1. Mn1 Ni1 (P4/mmm): BLYP density of states within about 0.4 eV of the Fermi level 0.931 states/eV per atom, largest spin moment on one atom 2.799 μB
2. In2AlGaO6 (R3), +2.4% biaxial strain in the (0001) plane: r2SCAN calculated smallest direct gap 2.722 eV
3. F10 Li1 Mn1 Ti2 (Fdd2): r2SCAN largest spin moment on one atom 4.610 μB
4. Cs1 La1 O6 Sn2 (I-42m): PBEsol energy of formation -2.07 eV/atom